Simulation summary

* CaAu2Ga6 in P4/mmm: DFT-r2SCAN intensity reflection coefficient at 450 nm 81 %, intensity reflection coefficient at 550 nm 82 %, intensity reflection coefficient at 633 nm 82 %, intensity reflection coefficient at 650 nm 83 %
* Mg5In2Ga5 in C2/m: DFT-r2SCAN intensity reflection coefficient at 450 nm 84 %, intensity reflection coefficient at 550 nm 83 %, intensity reflection coefficient at 633 nm 83 %, intensity reflection coefficient at 650 nm 82 %
* Ba2In4GaGe3 in P-4m2: DFT-r2SCAN intensity reflection coefficient at 450 nm 58 %, intensity reflection coefficient at 550 nm 59 %, intensity reflection coefficient at 633 nm 56 %, intensity reflection coefficient at 650 nm 56 %
* Sc4AsTeSe2 in P2/m: DFT-r2SCAN intensity reflection coefficient at 450 nm 26 %, intensity reflection coefficient at 550 nm 24 %, intensity reflection coefficient at 633 nm 24 %, intensity reflection coefficient at 650 nm 25 %
* Mg6IrCu5 in Cmmm: DFT-r2SCAN intensity reflection coefficient at 450 nm 69 %, intensity reflection coefficient at 550 nm 74 %, intensity reflection coefficient at 633 nm 74 %, intensity reflection coefficient at 650 nm 74 %
* Sc2Pd8Te in P4/mmm: DFT-r2SCAN intensity reflection coefficient at 450 nm 56 %, intensity reflection coefficient at 550 nm 62 %, intensity reflection coefficient at 633 nm 57 %, intensity reflection coefficient at 650 nm 56 %
* Ti2Pt2Cu2InAl in P-4m2: DFT-r2SCAN intensity reflection coefficient at 450 nm 38 %, intensity reflection coefficient at 550 nm 45 %, intensity reflection coefficient at 633 nm 50 %, intensity reflection coefficient at 650 nm 51 %
* Sr2Pt3 in Immm: DFT-r2SCAN intensity reflection coefficient at 450 nm 42 %, intensity reflection coefficient at 550 nm 40 %, intensity reflection coefficient at 633 nm 45 %, intensity reflection coefficient at 650 nm 46 %
* CaNbRu in P4/nmm: DFT-r2SCAN intensity reflection coefficient at 450 nm 40 %, intensity reflection coefficient at 550 nm 47 %, intensity reflection coefficient at 633 nm 49 %, intensity reflection coefficient at 650 nm 49 %
* Ca3Ag8 in Im-3m: DFT-r2SCAN intensity reflection coefficient at 450 nm 71 %, intensity reflection coefficient at 550 nm 75 %, intensity reflection coefficient at 633 nm 78 %, intensity reflection coefficient at 650 nm 78 %
* SrAuSi2 in P2_1/m: DFT-r2SCAN intensity reflection coefficient at 450 nm 46 %, intensity reflection coefficient at 550 nm 46 %, intensity reflection coefficient at 633 nm 51 %, intensity reflection coefficient at 650 nm 51 %
* Pd3Ge in I4/mcm: DFT-r2SCAN intensity reflection coefficient at 450 nm 56 %, intensity reflection coefficient at 550 nm 63 %, intensity reflection coefficient at 633 nm 62 %, intensity reflection coefficient at 650 nm 62 %
* Hf4Zn2In5 in P2/m: DFT-r2SCAN intensity reflection coefficient at 450 nm 52 %, intensity reflection coefficient at 550 nm 54 %, intensity reflection coefficient at 633 nm 54 %, intensity reflection coefficient at 650 nm 54 %
* Li3Rh2Zn in Fddd: DFT-r2SCAN intensity reflection coefficient at 450 nm 58 %, intensity reflection coefficient at 550 nm 58 %, intensity reflection coefficient at 633 nm 56 %, intensity reflection coefficient at 650 nm 55 %
* Nb3ZnN in Cmcm: DFT-r2SCAN intensity reflection coefficient at 450 nm 53 %, intensity reflection coefficient at 550 nm 55 %, intensity reflection coefficient at 633 nm 57 %, intensity reflection coefficient at 650 nm 57 %
* SrMgGa2 in Pnma: DFT-r2SCAN intensity reflection coefficient at 450 nm 52 %, intensity reflection coefficient at 550 nm 47 %, intensity reflection coefficient at 633 nm 48 %, intensity reflection coefficient at 650 nm 48 %
* Ca3Ag4Ge4 in Immm: DFT-r2SCAN intensity reflection coefficient at 450 nm 44 %, intensity reflection coefficient at 550 nm 33 %, intensity reflection coefficient at 633 nm 32 %, intensity reflection coefficient at 650 nm 33 %
* CaPd4SnP2 in P4/mmm: DFT-r2SCAN intensity reflection coefficient at 450 nm 32 %, intensity reflection coefficient at 550 nm 48 %, intensity reflection coefficient at 633 nm 56 %, intensity reflection coefficient at 650 nm 57 %
* ErRuSi in Pnma: DFT-r2SCAN intensity reflection coefficient at 450 nm 44 %, intensity reflection coefficient at 550 nm 46 %, intensity reflection coefficient at 633 nm 49 %, intensity reflection coefficient at 650 nm 50 %
* Ba2Zr2O5 in Imma: DFT-r2SCAN intensity reflection coefficient at 450 nm 15 %, intensity reflection coefficient at 550 nm 14 %, intensity reflection coefficient at 633 nm 15 %, intensity reflection coefficient at 650 nm 17 %
* Ca2Au3Ga4Al in P-4m2: DFT-r2SCAN intensity reflection coefficient at 450 nm 51 %, intensity reflection coefficient at 550 nm 51 %, intensity reflection coefficient at 633 nm 54 %, intensity reflection coefficient at 650 nm 54 %
* NbNiRuZn in I-4m2: DFT-r2SCAN intensity reflection coefficient at 450 nm 57 %, intensity reflection coefficient at 550 nm 60 %, intensity reflection coefficient at 633 nm 59 %, intensity reflection coefficient at 650 nm 59 %
* VRuIr2 in Ama2: DFT-r2SCAN intensity reflection coefficient at 450 nm 71 %, intensity reflection coefficient at 550 nm 66 %, intensity reflection coefficient at 633 nm 64 %, intensity reflection coefficient at 650 nm 63 %
* Sr2PdRhN2 in Pmmm: DFT-r2SCAN intensity reflection coefficient at 450 nm 32 %, intensity reflection coefficient at 550 nm 27 %, intensity reflection coefficient at 633 nm 41 %, intensity reflection coefficient at 650 nm 44 %
* Hf4PtGa3 in Pmm2: DFT-r2SCAN intensity reflection coefficient at 450 nm 43 %, intensity reflection coefficient at 550 nm 49 %, intensity reflection coefficient at 633 nm 52 %, intensity reflection coefficient at 650 nm 52 %
* Sr2Au3Ge in Pmm2: DFT-r2SCAN intensity reflection coefficient at 450 nm 44 %, intensity reflection coefficient at 550 nm 45 %, intensity reflection coefficient at 633 nm 48 %, intensity reflection coefficient at 650 nm 49 %
* LaIr2Al9 in I4_1/amd: DFT-r2SCAN intensity reflection coefficient at 450 nm 57 %, intensity reflection coefficient at 550 nm 58 %, intensity reflection coefficient at 633 nm 58 %, intensity reflection coefficient at 650 nm 59 %
* Ta3Au4 in I4/mmm: DFT-r2SCAN intensity reflection coefficient at 450 nm 47 %, intensity reflection coefficient at 550 nm 48 %, intensity reflection coefficient at 633 nm 51 %, intensity reflection coefficient at 650 nm 51 %
* Ba2Ag2Zn15 in R-3m: DFT-r2SCAN intensity reflection coefficient at 450 nm 71 %, intensity reflection coefficient at 550 nm 70 %, intensity reflection coefficient at 633 nm 69 %, intensity reflection coefficient at 650 nm 69 %
* ScZr4Ti in C2/c: DFT-r2SCAN intensity reflection coefficient at 450 nm 56 %, intensity reflection coefficient at 550 nm 59 %, intensity reflection coefficient at 633 nm 60 %, intensity reflection coefficient at 650 nm 60 %
* Ni2AgZn3 in P4/mmm: DFT-r2SCAN intensity reflection coefficient at 450 nm 39 %, intensity reflection coefficient at 550 nm 54 %, intensity reflection coefficient at 633 nm 66 %, intensity reflection coefficient at 650 nm 67 %
* Y2Ru12Si7 in P-6: DFT-r2SCAN intensity reflection coefficient at 450 nm 53 %, intensity reflection coefficient at 550 nm 56 %, intensity reflection coefficient at 633 nm 56 %, intensity reflection coefficient at 650 nm 56 %